First-principles data

Formula, Space group, System, Method, Remark, Result
gas-phase dissociative electron attachment e⁻ + Zr(NH2)(NMe2) → Zr(NH2) + NMe2⁻, -, -, ωB97M-V//ωB97X-D3(BJ), not checked against measurements; a ground state's spin is unsure; spin-contaminated, minimum energy thermochemically required for the reaction at 0 K 3.24 eV
second transition state in the aqueous cleavage of the Si-H bond of Si(GeH3)2F-H (a cluster model of SiGe) by HF, -, "3 further explicit waters, etchant at 1 mol/L, associative path; at this point: Si-H breaks and H transfer", B3LYP-D4/C-PCM, -, Si–H_LG distance (LG: leaving group) 1.787 Å; abs(ν_imag) 998 cm⁻¹
gaseous SnCl2(AsH3)⁺, -, "doublet, cation of: (arsine)dichlorotin", ωB97X-D3(BJ), -, zero-point vibrational energy 0.748 eV; lowest harmonic vibrational frequency 52 cm⁻¹; maximum harmonic vibrational wavenumber 2398 cm⁻¹
a free-standing (111) film of 5 cation layers cut from cubic P-43m ZrO2, -, "at -1.5% biaxial strain, bare, held to its symmetry", one-shot HSE06 on r2SCAN+rVV10 orbitals and geometries, not checked against measurements, energy of the corresponding bulk at the same strain with respect to unstrained monoclinic (P21/c) bulk 135.5 meV per cation
the gas-phase reaction TaMe5 + HF → TaMe4F + CH4, -, -, ωB97M-V//PBE0-D3(BJ), not checked against measurements; the reactants first form a complex; the barrier from the reactants' complex may be much higher, "one-step barrier height in enthalpy at 298 K with respect to the free reactants -11.9 kJ/mol; GTS − ΣG(separated reactants) at 298 K and 1 bar, one step 32 kJ/mol; GTS − ΣG(separated reactants) at 500 K and 1 bar, one step 61 kJ/mol; GTS − ΣG(separated reactants) at 700 K and 1 bar, one step 90 kJ/mol"
reaction Mo(acac)3(g) + 9/2 N2H4(g) → Mo(s) + 9 HCN(g) + 6 CO(g) + 15 H2(g), -, acac: acetylacetonate, optB88-vdW//rev-vdW-DF2, "this method missed its lab check, putting depositions too far uphill", "ΔEel for the reaction 20.34 eV; free energy change of the reaction at 200 °C, 1 bar of each gas -0.45 eV; free energy change of the reaction at 300 °C, 1 bar of each gas -3.90 eV; free energy change of the reaction at 400 °C, 1 bar of each gas -7.37 eV"
wurtzite AlN, P63mc, "B on Al's site next to a vacancy of Al, charge -2, spin 1/2, about C1 symmetry, nucleus: Al with 4 N at 1.87 to 1.95 Å, 1.95 Å from the atom with the most spin", PBEsol on HSE06 geometries, -, ²⁷Al nuclear quadrupole coupling constant (NQCC) 5.33 MHz; spin-up minus spin-down electron count in the atom's Voronoi cell 0.004 electrons
gas-phase dissociation LaH(OMe)2⁺ (rearranged) → La(OMe)2 + H⁺, -, -, ωB97M-V//ωB97X-D3(BJ), not checked against measurements, ΔE of dissociation at 0 K 9.36 eV
"AlN (wurtzite), Mg content 8.33% and Ti content 8.33% of cation sites", -, "(0001) film, biaxial strain ε = -3%, one quasi-random cation arrangement in an Al40Mg4Ti4N48 cell", DFT (r2SCAN), the same calculation in r2SCAN+rVV10 missed its lab check, "basal-plane high-frequency permittivity ε∞,11, 3 ∥ c 4.52; electronic contribution-only relative permittivity ε∞,33, 3 ∥ c 4.87"
a-In–Ga–Zn–O with cation ratio In:Ga:Zn = 1:1:4, -, "O atom (neighbours Zn at 1.92 Å (which has 4 O), Zn at 1.97 Å (4 O), In at 2.09 Å (4 O), In at 2.34 Å (6 O); 2.88 Å from the defect) at an O vacancy holding one H (charge +1; as H on metal; the missing O was bonded to 1 In, 1 Ga and 2 Zn; nearest metals Ga at 1.9 Å, Zn at 2.0 Å, In at 2.5 Å, Zn at 2.6 Å and Zn at 3.3 Å)", HSE06 ΔSCF on r2SCAN geometries, "not checked against measurements; a learned potential made the glass; without the cell's charged background, about 0.2 eV higher per unit of positive charge", ΔEB(O 1s) with respect to the pristine-film O average 0.22 eV
"(Y, W) co-doped anatase TiO2 (2 Y_Ti + 1 W_Ti in 8 f.u.)", -, "energetically most favorable arrangement found, stress-free cell (P1), referred to ideal anatase axes with a ≤ b, mechanically clamped single-domain response at 0 K", DFT-PBEsol, "the same calculation in r2SCAN+rVV10 missed its lab check; the anatase cell is partly reconstructed; functionals disagree over twofold along one direction; the cell is polar, so this may be a frozen ferroelectric's response", mean static dielectric constant ε0 30.4; zero-frequency relative permittivity along a 33.9; b-axis static dielectric constant 39.7; static εr along c 17.6
vapor-phase elimination of atomic Cl from TaFCl2 to give TaFCl, -, -, ωB97M-V//ωB97X-D3(BJ), not checked against measurements; a ground state's spin is unsure; spin-contaminated, "bond strength (BDE, 0 K) 5.03 eV"
the reaction W(C2H5)F* → W(C2H5)* + F* on W(110), -, -, harmonic transition-state theory on r2SCAN+rVV10//rev-vdW-DF2, the same calculation in rev-vdW-DF2 missed its lab check on barriers, "log10 of the forward rate constant in s⁻¹ at 200 °C 0.5; log10 of the forward rate constant in s⁻¹ at 300 °C 2.6; log10 of the forward rate constant in s⁻¹ at 400 °C 4.1; log10 of the reverse rate constant in s⁻¹ at 300 °C, per site at unit coverages 10.2"
a-In–Ga–Zn–O with cation ratio In:Ga:Zn = 5:1:6, -, "O atom (of a hydroxyl; neighbours Zn at 2.03 Å (which has 6 O), In at 2.16 Å (5 O); H at 0.968 Å; 0.97 Å from the defect) at interstitial H (charge -1; as a hydroxyl; nearest metals Zn at 2.5 Å, In at 2.6 Å, In at 2.6 Å, Ga at 2.7 Å and Zn at 2.9 Å)", r2SCAN ΔSCF, "a learned potential made the glass; it may ionize in a larger cell; metals trap two of the electrons, and in HSE06 such forms are almost never as stable as charge +1; without the cell's charged background, about 0.2 eV higher per unit of positive charge", ΔEB(O 1s) with respect to the pristine-film O average 0.51 eV
gas-phase dissociation SbMe2(NCO) → SbMe2 + NCO, -, -, B2GP-PLYP-D3(BJ)//ωB97X-D3(BJ), not checked against measurements, "bond strength (BDE, 0 K) 3.64 eV"
bare amorphous InGaZnO4 substrate, -, "surface Zn atom (bonded to 3 O, and to N of the adsorbate; 1.4 Å below the adsorbate-free surface's top heavy atom) beside intact adsorbed Ta(NMe2)5, surface coverage 0.86 nm⁻²", HSE06 ΔSCF on r2SCAN+rVV10 geometries, "its lab check passed, but had no case like this; one small patch, and a learned potential made the glass; partly dissociated, with a bond stretched by over 18%; at best metastable, as a reacted form is lower; a bond of the surface opens", Zn 2p3/2 binding energy shift relative to the substrate peak -0.32 eV